Simulation summary

trigonal In$_{3}$AlAs$_{4}$ (P3m1), (11$\bar{2}$0)-oriented surface, 4.2 Å thick
functional: HSE06
surface energy: 0.43 J/m²

monoclinic InAl$_{3}$As$_{3}$Sb (Cm), (010)-oriented surface, 6.3 Å thick
functional: LDA
remark: doubtful: it includes the strain energy of another functional's geometry
surface energy: 0.81 J/m²